According to RPBE, V_O near the SiO2/GaN interface on the polar faces of GaN (3.0 Å into the amorphous SiO2 from interface 1, the Ga face, (0001), of GaN against SiO2, total charge 0, reaction: among the atoms of Si-Si + HF, a step that breaks Ga-F, Si-Si and O-H and forms Ga-H, Si-F and Si-F) (remark: one path at one site in one model; a more direct path may be much lower; more than one step, with one saddle converged; not checked against measurements) has a ΔE‡ (forward) of 1.21 eV and an E_a,rev of 2.17 eV.

According to DFT-r2SCAN, a normal Si-Si bond close to the Si(001)/SiO2 interface in model 3 (1.6 Å into the Si from interface 1, total charge 0, reaction: Si-Si + HCl → Si-Cl + H-Si) (remark: one path at one site in one model; more than one step, with one saddle converged; not checked against measurements) has a ΔE‡ (forward) of 1.39 eV and an E_a,rev of 0.91 eV.